MoBr4 adsorbed on Mo/N-terminated β-Mo2N(001) | detailed balance with unit sticking on optB88-vdW//rev-vdW-DF2 (remark: the same calculation in rev-vdW-DF2 missed its lab check on binding energies) | log10 of the desorption rate constant in s⁻¹ (200 °C) -46.3 | log10 of the desorption rate constant in s⁻¹ (300 °C) -34.9 | log10 of the desorption rate constant in s⁻¹ (400 °C) -27.0
gas-phase reaction GeF4 + H2S → GeF3(SH) + HF | transition-state theory on ωB97M-V//PBE0-D3(BJ) (remark: not checked against measurements; the barrier from the reactants' complex may be much higher) | log10 of the rate per molecule in s⁻¹ under 100 Pa of the co-reactant (200 °C) -6.5 | log10 of the rate per molecule in s⁻¹ under 100 Pa of the co-reactant (300 °C) -4.8 | log10 of the rate per molecule in s⁻¹ under 100 Pa of the co-reactant (400 °C) -3.6
amorphous In-Zn oxide (In:Zn = 1:2), In atom (neighbours O at 2.11, 2.13, 2.13, 2.19, 2.19 and 2.52 Å; nearest metal Zn at 3.09 Å; 3.36 Å from the defect) at interstitial H (charge 0; as H on metal; nearest metals Zn at 1.7 Å, In at 2.4 Å, Zn at 2.8 Å, In at 2.9 Å and Zn at 3.1 Å) | DFT-r2SCAN (remark: a learned potential made the glass; the structure isn't a minimum in HSE06; this method's Ga and In couplings were 30 to 70% too small in two measured radicals; the isotropic part lacks core polarization; this form is never the stable one in HSE06) | isotropic ¹¹⁵In hyperfine coupling -36.9 MHz | principal ¹¹⁵In hyperfine value (smallest in size) -36.0 MHz | principal ¹¹⁵In hyperfine value (middle in size) -36.7 MHz | principal ¹¹⁵In hyperfine value (largest in size) -38.0 MHz
amorphous SiO2 with 4.1 OH per nm², tetrakis(dimethylamido)hafnium adsorbed on a full inhibitor layer of dichlorodimethylsilane (bound by SiMe2Cl2 + H* → SiC2H6Cl* + HCl; 2.8 per nm²), 1.45 nm² cell, gas at 10 Pa | transition-state theory on HSE06-D3(BJ)//r²SCAN+rVV10 (remark: not checked against measurements; one patch of a glass that a learned potential made; the slab has a lower form; with estimated vibrations) | log10 of the equilibrium fractional coverage by the intact molecule, ignoring reactions (250 °C) -8.9
cyclo[C(CH₂CH₃)CH₂CH₂CH₂CHCH](ads) on Mo(321) | optB88-vdW//rev-vdW-DF2 (remark: the same calculation in rev-vdW-DF2 missed its lab check) | formation energy (against CH4(g) and H2(g)) 4.37 eV
oxygen vacancy (V_O) in a-In₂O₃ | DD-PBE0 (remark: a learned potential made the glass; not checked against measurements; leaves out sites that trap nothing; some of its traps are shallow in r2SCAN, and may ionise in a larger cell) | standard deviation over sites of the transition level (+2/0) 0.31 eV | standard deviation over sites of the transition level (+2/0, after any downhill hop at each charge) 0.21 eV | standard deviation over sites of the transition level (+2/0, with both charges kept at one site) 0.30 eV
an O vacancy in a stack of amorphous Al2O3 between TaN(001) electrodes with 4.8 more O per nm², 2.0 Å from the electrode's outer plane at interface 2, at a site bonded to 1 Al + 1 Ta, 8.0×10¹³ per cm² | DFT-r2SCAN (remark: one site in one model; only metastable here; includes a wider rearrangement of the stack; only its sign was checked against measurements) | shift of the electron barrier (positive if the effective work function rises) 0.03 eV
Mn at the coincidence interface of Cu(001) with TiN(001), one solute atom per 0.83 nm², matched at 13:9 surface cells, rotated by 33.7°, TiN strained by 1.5% and 1.5% | DFT-r2SCAN (remark: not checked against measurements; an idealized interface, with no sites tried inside the TiN) | segregation energy from a substitutional site in bulk Cu (negative if bound) (most stable site) -0.49 eV
amorphous In-Ga-Zn-O (In:Ga:Zn = 2:1:3), 12 Ga atoms, defect-free, melt-quenched sample 2 | DFT-r2SCAN (remark: not checked against measurements; a learned potential made the glass) | mean initial-state Ga 1s binding-energy shift (of the 9 bonded to 4 O, relative to the mean of all) 0.03 eV | mean initial-state Ga 1s binding-energy shift (of the 3 bonded to 5 O, relative to the mean of all) -0.09 eV
reaction cyclo[CH2CH2CHCHCH]* → CpH* + H* on Si-terminated HfSi(210) (axes b < c < a) | harmonic transition-state theory on RPBE//rev-vdW-DF2 | log10 of the forward rate constant in s⁻¹ (200 °C) 6.9 | log10 of the forward rate constant in s⁻¹ (300 °C) 8.0 | log10 of the forward rate constant in s⁻¹ (400 °C) 8.8 | log10 of the backward rate constant in s⁻¹ (300 °C, per site at unit coverages) 9.6
NTi (#225), He bound to the N vacancy | RPBE on rescaled r²SCAN geometries (remark: not checked against measurements) | log10 of the vacancies per host atom needed to trap half of the He (100 °C) -22.8 | log10 of the vacancies per host atom needed to trap half of the He (400 °C) -13.3 | log10 of the vacancies per host atom needed to trap half of the He (800 °C) -8.9
the aqueous cleavage of the Si-Si bond of SiH2(OH)-Si(SiH3)3 (a cluster model of silicon) by OH⁻, 3 further explicit waters, etchant at 1 mol/L, associative path | ωB97M-V/C-PCM//B3LYP-D4 (remark: this method missed its lab check; the change with temperature is unreliable) | log10 of the Eyring rate per bond in s⁻¹ (80 °C, 1 mol/L of etchant) 4.5
Mo3Sb7 (Im-3m), r2SCAN structure | DFT-r2SCAN | mean Fermi velocity 2.53 ×10⁵ m/s
α-Al2O3 (R-3c), Y on Al's site next to interstitial H, charge -1, C3 symmetry, atom: the defect's H, with 1 Al and 1 Y as neighbours | DFT-r2SCAN | single-atom (Einstein) wavenumber (stiffest axis, with all other atoms held) 2455 cm-1 | single-atom (Einstein) wavenumber (middle axis, with all other atoms held) 1163 cm-1 | single-atom (Einstein) wavenumber (softest axis, with all other atoms held) 1162 cm-1
Cu (#225), Mo diffusing by the vacancy mechanism, substitutional on the Cu site, paired with V_Cu | PBEsol on r²SCAN geometries | magnetic moment of Mo (at the transition state) 0.0 μB
bare Si(100) p(2×2) surface with tilted dimers, C atom (bonded to O and S, and to Si of the surface) of intact adsorbed COS, coverage = 0.85/nm2 | r²SCAN+rVV10 (remark: partly dissociated, with a bond stretched by over 18%) | bond length C-O 1.19 Å | bond length C-S 1.86 Å | bond length C-Si (to the surface) 1.95 Å | height above the adsorbate-free surface's top heavy atom 1.6 Å
vapor-phase ligand metathesis of BBr₃ with AlCl₃ giving BBr₂Cl and AlBrCl₂ | ωB97X-D3(BJ) | reaction entropy at 298 K and 1 bar 18.0 J/(mol K) | zero-point contribution to the reaction enthalpy 0.5 kJ/mol
H-covered Ge(001)-2×1, band of the antisymmetric Ge-H stretch of GeH2 bonded to two Ge (2 modes per cell) at the reacting site before the step H* + H* → H2(g) (with both atoms from the first of two neighbouring top atoms that aren't dimerised (GeH-H and GeH-H); each site atom also has an outer H), 2.6 nm² cell | DFT-PBEsol | mean length of the stretching bonds 1.544 Å
single Mo adatom on a free-standing pristine InSe monolayer | RPBE on r²SCAN+rVV10 geometries (remark: not checked against measurements; the top is a crossing of two electronic states; the highest hop lies on one face, not in the crossing; assumes that the spin changes freely) | barrier to pass through the sheet from its deepest site 1.87 eV
the gas-phase dissociative ionization e⁻ + WO(OH)2 → W(OH)2 + O⁺ + 2 e⁻ | ωB97M-V//ωB97X-D3(BJ) (remark: not checked against measurements; a ground state's spin is unsure) | thermochemical threshold energy at 0 K 21.14 eV
tetragonal perovskite O₃PbTi, Cl_{O} center, Wyckoff position 1b, coordinated by 1 Ti at an average distance of 1.76 Å, chemical potentials referenced to the elemental phases (Δμi = 0) | r²SCAN with HSE06 band edges (remark: not checked against measurements) | formation energy with Fermi level in mid gap 1.83 eV | most stable charge with Fermi level in mid gap 1 e
gas-phase reaction Bi(OEt)3 → BiH(OEt)2 + MeCHO | transition-state theory on PBE0-D3(BJ) (remark: not checked against measurements) | log10 of the high-pressure rate constant in s⁻¹ (200 °C) -3.6 | log10 of the high-pressure rate constant in s⁻¹ (300 °C) -0.7 | log10 of the high-pressure rate constant in s⁻¹ (400 °C) 1.4
perovskite cell of 8 SrTiO₃ units with 5 of its titanium atoms replaced by zirconium, SQS, no configurational averaging, zero stress, space group: P1, pseudocubic axes: a ≤ b ≤ c | DFT-PBEsol (remark: not checked against measurements) | lattice constant a 4.018 Å | lattice constant b 4.020 Å | lattice constant c 4.026 Å | volume per formula unit 65.02 Å³ | mean bond angle at the anions that join octahedra 159.8 degrees | largest deviation of a cell angle from 90° 0.1 degrees
a-Ta₂O₅ (4.7 OH/nm²), MoO2Cl2 adsorbed on a full inhibitor layer of aniline (bound by aniline + OH* → C6H6N* + H2O; 3.9 per nm²), less one molecule per cell,, A = 1.27 nm² per cell | transition-state theory on optB88-vdW//r²SCAN+rVV10 (remark: not checked against measurements; one patch of a glass that a learned potential made; the slab has a lower form; with estimated vibrations) | Arrhenius activation energy of molecular desorption (400 °C) 0.68 eV | log10 of the rate constant of molecular desorption in s⁻¹ (250 °C) 11.1 | log10 of the rate constant of molecular desorption in s⁻¹ (400 °C) 12.6
Ir (#225), H-O pair, with H interstitial and O substituting off-center for Ir,, supercell: 108 sites, separation: 2.06 Å, shared host neighbors: none, Ir neighbors: 3 for H, 3 for O | DFT-r2SCAN (remark: not checked against measurements; may include binding to the vacancy beside O) | binding energy (positive if they attract) 0.972 eV
Ia-3 phase of In₂O₃ with tin incorporated at 3.12% of its indium sites (9.5×10²⁰ dopants per cm³), periodic array of neutral dopants, site beside 6 O, at the undoped r2SCAN lattice, site symmetry -3 | DFT-r2SCAN (remark: not checked against measurements; another form is close in energy, and other methods may prefer it) | change from spin-orbit coupling in the Fermi level's depth in the band (undoped host with as many electrons in rigid bands) -0.001 eV
clean Ru(0001) surface, S atom (in C4H4S; bonded to C, and to 2 Ru of the surface) of reacted thiophene (rearranged), coverage = 0.99/nm2 | RPBE ΔSCF on r²SCAN+rVV10 geometries (remark: its lab check passed, but had no case like this; other products may be lower) | core-level S 2p3/2 binding energy (from the Fermi level, calibrated to one measured line) 162.43 eV
wet-etch step in which H₃PO₄ in water breaks the V-O bond of the V₂O₅ cluster model VO(OH)₂-OVO(OH)₂, pathway other than the lowest located, new ligand first coordinates at the metal center, 3 additional waters treated explicitly, 1 molar etchant | ωB97M-V/C-PCM//B3LYP-D4 (remark: this method missed its lab check; the metal has fewer neighbors than in many solids, so may react far more easily than its film; the metal may hold too few waters; ωB97M-V's barriers on metals are below measured ones; forms with a further bridge, which can be much lower, were left out) | Gibbs energy barrier at 25 °C (largest rise from the reactants or any minimum reached first) 48.6 kJ/mol
gaseous In2(OtBu)6 in the saturated vapor over solid In2(OtBu)6, molecular crystal, space group P-1, 1 formula unit per primitive cell, an ordered model of a disordered crystal | rev-vdW-DF2 (remark: this method missed its lab check on differences between like compounds; melting and decomposition are ignored; this method overstates metal-organics' vapor pressures, on average over tenfold; a very soft mode may overstate the entropy and pressure; this functional's sublimation energies depend on the pseudopotentials) | mole fraction (at the temperature where the vapor pressure is 1 Torr) 1
bare bixbyite Sc2O3(111), reaction Sc* + Hacac(g) → Sc(acac)* + H* (on O) at a top Sc atom (originally bonded to 5 O), 1.67 nm² cell | rev-vdW-DF2//r²SCAN+rVV10 (remark: not checked against measurements; a state may be metastable) | reaction energy of the ligand's uptake -1.98 eV
AlH(CH₃)₂ on RuAl(100) with Al termination and an O precoverage of 16.7 per nm², in-plane cell area 1.07 nm² | optB88-vdW//rev-vdW-DF2 (remark: the same calculation in rev-vdW-DF2 missed its lab check on clean surfaces; the surface itself rearranges; an adsorbed state may be short-lived; it may split as it lands; the layer has a lower arrangement that the search missed) | adsorption energy (negative if bound) -2.19 eV | change in adsorption energy from the clean surface (positive if weaker) -0.22 eV
amorphous In-Zn oxide (In:Zn = 2:1), O atom (bonded to 3 In and 1 Zn; 3.71 Å from the defect) at an O vacancy holding two H (charge 0; as two H on metals; the missing O was bonded to 4 In; nearest metals In at 2.1 Å, In at 2.2 Å, In at 2.7 Å, In at 3.0 Å and In at 3.5 Å) | DFT-r2SCAN (remark: such values missed their lab check; a learned potential made the glass; the structure isn't a minimum in HSE06; the sign means little, as η is near 1) | quadrupole coupling C_Q of ¹⁷O 2.66 MHz | field-gradient asymmetry η 0.93